Calculations on tetragonal digallium trisulfide (space group I4₁md) with r²SCAN and r²SCAN+rVV10 yield a static permittivity of 7.3. In the lab, Ga2S3 (γ, F-43m) shows a static permittivity of 7.5 (298 K, infrared reflectivity).

Calculations on beryl (Be₃Al₂Si₆O₁₈) with r2SCAN yield a static permittivity of 5.3. In the lab, it shows a static permittivity of 6.75 (beryl).

Calculations on triclinic Zr₉VO₂₀ (space group P1) with r²SCAN+U and HSE06 yield a static permittivity of 21.7.

Calculations on orthorhombic Ba₂Nb₂TeO₁₀ (space group Pbca) with r2SCAN yield a static permittivity of 16.0.

Calculations on trigonal SrIrTeO₆ (space group P312) with r²SCAN and HSE06 yield a static permittivity of 9.4.

With r2SCAN, we obtain for rhombohedral BiZnO₃ (space group R3) a static permittivity of 27.5.

With r2SCAN, we obtain for LaRhS3 (space group Pnma) a static permittivity of 22.9.

With r2SCAN, we obtain for triclinic RbSbBrF₃ (space group P1̄) a static permittivity of 7.5.

Calculations on BaAgF5 (space group P-1) with r2SCAN yield a static permittivity of 9.1.

Calculations on triclinic Rb₂Co(H₂P₂O₇)₂·2H₂O (space group P1̄) with r²SCAN+U and HSE06 yield a static permittivity of 5.4.

With r2SCAN, we obtain for AgBiCr4O14 (space group I4) (remark: has imaginary modes) a static permittivity of 22.9.

With r2SCAN, we obtain for KAsO2 (space group Pbcm) a static permittivity of 6.6.

Calculations on monoclinic Ca₄SnSe₅ (space group C2/m) with r²SCAN and r²SCAN+rVV10 yield a static permittivity of 19.9.

Calculations on tetragonal hexalithium disilicate (space group P4̄2₁m) with r2SCAN yield a static permittivity of 7.6.

With r2SCAN, we obtain for spinel MgGa2O4 (space group Fd-3m) a static permittivity of 9.6. In the lab, MgGa2O4 (Fd-3m) shows a static permittivity of 9.3 (spinel, maximum value among ceramics).

Calculations on tetragonal LaTeCl (space group P4/nmm) with r²SCAN and r²SCAN+rVV10 yield a static permittivity of 16.5.

Calculations on rhombohedral Ca₂Ti₇O₁₆ (space group R3̄) with r2SCAN yield a static permittivity of 63.0.

Calculations on monoclinic Mg₇Al₂₂O₄₀ (space group Cm) with r2SCAN yield a static permittivity of 8.4. In experiments on Mg0.7Al2.2O4 (alloy, spinel, Fd-3m), the static permittivity is 7.7 (ceramic, at microwave frequency).

With r²SCAN and r²SCAN+rVV10, we obtain for orthorhombic Cd₃Zn₂TeSe₄ (space group Imm2) a static permittivity of 10.2.

With r2SCAN, we obtain for monocalcium silicate-walstromite a static permittivity of 8.6. In the lab, it shows a static permittivity of 6 (wollastonite).

Calculations on orthorhombic SrMg₂MoN₄ (space group Pmn2₁) with r2SCAN yield a static permittivity of 10.7.

Calculations on ZnIn3AsTe4 (space group P1) with r²SCAN and r²SCAN+rVV10 yield a static permittivity of 12.3.

Calculations on rhombohedral NaCu₃Te₂ (space group R3̄m) with r2SCAN yield a static permittivity of 21.7.

With r2SCAN, we obtain for tetragonal Zr₂Pt₂AlBi (space group I4̄2d) a static permittivity of 21.9.

Calculations on MoSeS (space group P-3m1) with r²SCAN and r²SCAN+rVV10 yield a static permittivity of 12.6.

With r²SCAN and r²SCAN+rVV10, we obtain for PdGeSeS2 (space group C2/m) a static permittivity of 8.7.

With r²SCAN and r²SCAN+rVV10, we obtain for tetragonal Ga₂TeS₂ (space group I4₁md) a static permittivity of 8.6.

Calculations on monoclinic Ba₆TeSe₃S₂ (space group C2/m) with r²SCAN and r²SCAN+rVV10 yield a static permittivity of 12.8.

With r²SCAN+U and HSE06, we obtain for monoclinic BaTiF₅ (space group C2/c) a static permittivity of 7.2.

With r2SCAN, we obtain for cubic neodymium tin oxide (space group Fd3̄m) a static permittivity of 17.0.

Calculations on monoclinic MgMn₂S₄ (space group P2/m) with r²SCAN and HSE06 yield a static permittivity of 33.3.

Calculations on monoclinic Ca₃IrO₆ (space group P2₁/c) with r²SCAN and PBEsol+U yield a static permittivity of 20.3.